Calculated properties

| Formula | Case | Functional | Remark | Result |
|---|---|---|---|---|
| tetragonal (P42/nmc) HfO2 with N on 3.12% of the anion sites and F on 3.12% of the anion sites | unstrained Hf₃₂O₆₀N₂F₂ supercell | r2SCAN+rVV10 | the tetragonal cell is distorted, and is tetragonal only on average | effective coordination number of F 2.7; mean bond length of F 2.208 Å |
| gas-phase dissociation BH3(thf) → BH2(thf) + H | thf: tetrahydrofuran | ωB97M-V//ωB97X-D3(BJ) | not checked against measurements | bond dissociation energy at 0 K 4.37 eV |
| an O vacancy near the interface of amorphous HfO2 on amorphous In2O3 | 0.7 Å into the amorphous HfO2 from interface 2, total charge 0, reaction: the O vacancy + H2 → 2 H on its cations | r2SCAN+rVV10 + transition-state theory with a kT/h prefactor | one path at one site in one model; the H2 is bound to the site; more than one step, with one saddle converged; not checked against measurements | log10 of the zero-point-corrected reverse rate per second (at 125 °C) 1.9; log10 of the zero-point-corrected reverse rate per second (at 400 °C) 6.6 |
| free-standing (1̄11) slab of monoclinic (P21/c) ZrO₂ with 6 cation layers | no adsorbates | r2SCAN+rVV10 | not checked against measurements; the k-mesh can miss a band edge | ionisation energy (mean of both faces) 6.85 eV; electron affinity (mean of both faces) 2.96 eV; theoretical band gap (counting any surface states) 3.9 eV |
| amorphous InGaZnO₄ cooled from the melt at 270 K/ps | Ga atom (bonded to 5 O; 3.33 Å from the defect) at an O vacancy holding one H (charge -1; as H on metal; the missing O was bonded to 2 In and 2 Ga; nearest metals Ga at 2.1 Å, In at 2.4 Å, Ga at 2.4 Å, In at 2.8 Å and In at 3.2 Å) | r²SCAN | not checked against measurements; a learned potential made the glass; it may ionize in a larger cell; metals trap two of the electrons, and in HSE06 such forms are almost never as stable as charge +1; includes a lasting rearrangement of the glass; without the cell's charged background, about 0.2 eV higher per unit of positive charge; with the core hole its sign may differ | initial-state Ga 1s binding-energy shift (relative to its element's mean in the defect-free film) -0.20 eV; initial-state Ga 1s binding-energy shift (relative to the same atom without the defect) -0.35 eV |
| gaseous Hf(NMe2)3(OH) | - | PBE0-D3(BJ) | - | dipole moment 0.73 D; HOMO energy -5.86 eV; theoretical HOMO-LUMO gap 5.53 eV; zero-point energy 671.5 kJ/mol; standard entropy at 298 K 585 J/(mol K); harmonic wavenumber of the strongest infrared band 2965 cm-1 |
| α-quartz SiO₂(0001) with a silanol number of 9.7 OH/nm² (all geminal) | etch step (*O)2SiCl2 + Cl2(g) → (*O)SiCl3 + *OCl (Cl2 breaking the Si-O back bond), supercell cross-section 1.44 nm² | rev-vdW-DF2//r2SCAN+rVV10 | not checked against measurements | adsorption energy before reaction (negative if bound) -0.26 eV; reaction energy (from the separated reactants to the product) 2.01 eV |
| wurtzite ZnO | (Li_{Zn} + v_{O}) complex, charge-state-specific ground-state geometry | HSE06 | not checked against measurements | change in formation energy at a hydrostatic volume change of -1.5% (charge +1, Fermi level at the valence band top) 104 meV; change in formation energy at a hydrostatic volume change of +1.5% (charge +1, Fermi level at the valence band top) -113 meV; change in formation energy at -2% biaxial strain in the (001) plane (charge +1, Fermi level at the valence band top) 175 meV; change in formation energy at +2% biaxial strain in the (001) plane (charge +1, Fermi level at the valence band top) -256 meV; change in formation energy at -1% strain under uniaxial stress along [100] in the most favourable orientation (charge +1, Fermi level at the valence band top) 39 meV; change in formation energy at +1% strain under uniaxial stress along [100] in the most favourable orientation (charge +1, Fermi level at the valence band top) -19 meV |